{"compound": "SnV(PO4)2", "space_group": "P21/m", "method": "r2SCAN+U", "mean atoms-in-molecules (AIM) charge on Sn [e]": 2.67, "mean atoms-in-molecules (AIM) charge on V [e]": 1.62, "mean atoms-in-molecules (AIM) charge on P [e]": 3.87, "mean atoms-in-molecules (AIM) charge on O [e]": -1.50}
{"compound": "Zr5Mn", "space_group": "C2/m", "method": "r2SCAN", "mean atoms-in-molecules (AIM) charge on Zr [e]": 0.23, "mean atoms-in-molecules (AIM) charge on Mn [e]": -1.16}
{"compound": "VMnNiPt", "space_group": "Pmmm, No. 47", "method": "r2SCAN", "mean atoms-in-molecules (AIM) charge on V [e]": 1.08, "mean atoms-in-molecules (AIM) charge on Mn [e]": 0.55, "mean atoms-in-molecules (AIM) charge on Ni [e]": -0.28, "mean atoms-in-molecules (AIM) charge on Pt [e]": -1.35}
{"compound": "rocksalt YbAs", "method": "r2SCAN", "mean atoms-in-molecules (AIM) charge on Yb [e]": 1.60, "mean atoms-in-molecules (AIM) charge on As [e]": -1.60}